{"compound": "Ag5Ni6Ir", "space_group": "Immm, No. 71", "method": "DFT-PBEsol", "net spin moment [Bohr magnetons per atom]": 0.22}
{"compound": "Pd8Fe", "space_group": "I4/mmm, No. 139", "system": "(110)-oriented surface, 11.6 Å slab", "method": "DFT-r2SCAN", "net spin moment [Bohr magnetons per atom]": 0.69}
{"compound": "Rh4Cr3", "space_group": "I4/mmm, No. 139", "system": "(100)-oriented surface, 6.6 Å slab", "method": "DFT-PBEsol", "remark": "doubtful", "net spin moment [Bohr magnetons per atom]": 0.07}
{"compound": "HfMoO4", "space_group": "Cmmm", "method": "DFT-PBEsol", "net spin moment [Bohr magnetons per atom]": 0.33}
{"compound": "VSCl", "space_group": "C2/m, No. 12", "system": "two-dimensional structure, number of layers: 2", "method": "HSE12s", "net spin moment [Bohr magnetons per atom]": 0.67}
{"compound": "GaZnFe4", "space_group": "C2/m, No. 12", "system": "(110)-oriented surface, 10.5 Å slab", "method": "DFT-HSE06", "net spin moment [Bohr magnetons per atom]": 1.88}
{"compound": "RuMnScSi2", "space_group": "I-4m2, No. 119", "system": "(100)-oriented surface, 5.8 Å slab", "method": "r²SCAN+rVV10", "net spin moment [Bohr magnetons per atom]": 0.66}
{"compound": "Ni4PtPd3Fe6", "space_group": "P1, No. 1", "method": "DFT-PBEsol", "net spin moment [Bohr magnetons per atom]": 1.45}